barium-doped Hf0.5Zr0.5O2 in the polar Pca2_1 phase, Ba on 6.25% of cation sites with compensating V_O on 3.12% of O sites, (001) film, in-plane biaxial strain +2%, a single quasi-random Hf15Zr15Ba2O62 configuration / DFT-r2SCAN (remark: not checked against measurements) / mean static permittivity (at fixed strain): 28.1 / static permittivity normal to the film (at fixed strain): 30.6 / mean optical permittivity: 4.77 / static permittivity along the long axis a (at fixed strain): 24.0 / static permittivity along b (at fixed strain): 29.7 / static permittivity along the polar axis c (at fixed strain): 30.6
dissociation of adsorbed CH3CHO into adsorbed CH3CO and H on Ru(0001) / RPBE//rev-vdW-DF2 / activation barrier from the adsorbed reactant: 0.06 eV / energy of the transition state relative to the gas-phase reactant: -0.14 eV
Ta_6 cluster on α-cristobalite SiO2(101) with 4.9 single silanols per nm², minimum-energy configuration found, non-reacted with the surface / HSE06+D3(BJ)//r2SCAN+rVV10 (remark: the same calculation in r2SCAN+rVV10 missed its lab check; may include a change of the surface itself; rests on an intact structure that is metastable against reacting with the surface) / binding energy per atom against isolated adatoms (positive if bound): 3.83 eV / binding energy per atom against free atoms (positive if bound): 4.98 eV / energy to split into adsorbed clusters of 4 and 2 atoms: 6.52 eV
hexafluorobutadiene adsorbed on Si(100)-(2×1), with one H on each dimer atom, molecularly adsorbed at 0.85 per nm² / r2SCAN+rVV10 (remark: not checked against measurements; at best metastable, as a reacted form is lower in r2SCAN+rVV10) / adsorption energy (negative if bound): -0.32 eV
scission of chemisorbed CH3NH into adsorbed CH3 and adsorbed NH on CsCl-type RuSi(110) with Ru/Si termination / r2SCAN+rVV10//rev-vdW-DF2 (remark: the same calculation in rev-vdW-DF2 missed its lab check) / activation barrier from the adsorbed reactant: 1.71 eV
monoclinic (P21/c) ZrO2 with Al on 3.12% of the cation sites, Gd on 3.12% of the cation sites and compensating vacancies on 1.56% of the O sites, stress-free, one quasi-random Zr30AlGdO63 cell / r2SCAN+rVV10 / mean Bader charge of Al: 2.59 e / mean Bader charge of Zr: 2.68 e / mean Bader charge of Gd: 2.20 e / mean Bader charge of O: -1.35 e
H adatom on clean Re(0001), surface coverage 0.95 /nm² / rev-vdW-DF2 / shortest bond from adsorbate H to surface Re: 1.95 Å
solid W(C4H6)3 (C4H6 has SMILES C=CC=C), hypothetical molecular crystal isostructural with the Mo analogue, space group P63/m, 2 f.u. per primitive cell, ordered approximation to a disordered crystal / r2SCAN-D4//rev-vdW-DF2 (remark: the same calculation in rev-vdW-DF2 missed its lab check on differences between like compounds) / static sublimation energy (no vibrations): 85.7 kJ/mol / sublimation enthalpy at 298 K: 80.9 kJ/mol / D4 dispersion part of the static sublimation energy: 58.6 kJ/mol
monoclinic hafnium oxide (No. 14), point defect Ni_Hf, charge +2, spin 1, about C1 symmetry, nucleus: O with 3 Hf at 2.14 to 2.20 Å, 2.58 Å from the atom with the most spin / DD-PBE0 on HSE06 geometries (remark: a lower, rearranged state exists) / isotropic ¹⁷O hyperfine coupling a: -23.5 MHz / axial ¹⁷O hyperfine coupling b (A∥ = a + 2b): -59.2 MHz / quadrupole coupling eQVzz/h of ¹⁷O: -12.4 MHz / net spin on the atom (in its Voronoi cell): 0.754 electrons
organosilicate glass (SiCOH) with 25% of its bridges as Si-CH2-Si (Si32C16O48H32 model), one HCl molecule, closest guest–host pair H···O at 1.93 Å, in one cell's bottleneck centred 1.45 Å from the nearest atom of the glass without the guest / rev-vdW-DF2 on r2SCAN+rVV10 geometries (remark: not checked against measurements; the glass is a bond-switching model; what the saddle joins is unconfirmed; a lower path may be missing; the top is approximate, as no saddle converged) / barrier to permeation (highest point of the easiest path through the glass, relative to the free gas): 0.56 eV / barrier to diffusion (highest point of the easiest path through the glass, relative to the lowest site): 1.10 eV
bare (111) face of platinum, tetrakis(tert-butoxo)hafnium adsorbed, surface cell area 1.67 nm² / RPBE//r2SCAN+rVV10 (remark: not checked against measurements; its electronic state is in doubt) / molecular adsorption energy (negative if bound): 2.24 eV
Mo(110) with half a monolayer of O adsorbed at three-fold hollows in a (2×1) pattern, N atom (in C2H6N; bonded to 2 C, and to 2 Mo of the surface) of the adsorbed product of the step Ti(NMe2)4 → Ti(NMe2)3* + NMe2*, at a coverage of 0.89/nm² / r2SCAN on r2SCAN+rVV10 geometries (remark: the product may have lower forms) / Bader charge of N (ground state): -1.20 e / Bader charge of N (with the core hole, counting its charge): -1.18 e / adsorbate's gain of Bader electrons with the core hole (which overstates the charge transfer): 0.63